Calculated properties

Formula; Space group; System; Theory; Remark; Result
orthorhombic Cd₃STeSe; Pmm2, No. 25; 1 + 1 superlattice; DFT (PBEsol); -; harmonic mean of the directional hole effective masses 0.143 m_e
monoclinic V₂TaTiC₄; P2/c, No. 13; 2 + 2 superlattice; SevenNet-l3i5 (machine-learned potential); -; E_form -0.63 eV atom⁻¹
WSe2; -; sheet, two layers, turned 180°, Se over a hollow; DFT-LDA; -; VBM depth below vacuum 5.29 eV
Sb₂SeTe₂; -; nanosheet; HSE06@PBE; doubtful; VBM depth below vacuum 4.99 eV
SrCaCo2O4; P4/mmm; 1 + 1 superlattice; DFT (PBE); -; E_form -1.84 eV atom⁻¹
tetragonal SrLaPd₄Ge₄; P4/mmm, No. 123; 1 + 1 superlattice; PET-OMat-S (machine-learned potential); -; E_form -0.78 eV atom⁻¹
tetragonal Th₂SiGeTe₂; P4/mmm, No. 123; 1 + 1 superlattice; SevenNet-0 (machine-learned potential); -; cell volume per atom 27.1 Å³ per atom
orthorhombic Ti₂Ta₂CN; Cmm2, No. 35; 2 + 2 superlattice; PET-OMat-S (machine-learned potential); -; "G_H 120.1 GPa; Young's modulus E in the Hill approximation 304.8 GPa"
Cd2SiGeN4; P3m1; 2 + 2 superlattice; DFT (PBEsol); -; cell volume per atom 12.7 Å³ per atom
orthorhombic MnNi₆Co; Amm2, No. 38; -; DFT-LDA; -; net spin moment 0.96 μ_B/atom
indium(II) sulfide; -; nanosheet, two layers, parallel, S over In; MS2; -; theoretical band gap E_g 1.71 eV
SrPbPI; -; nanosheet, two layers, parallel, Pb over I; rev-vdW-DF2; -; adhesion energy between the two layers 0.163 J/m2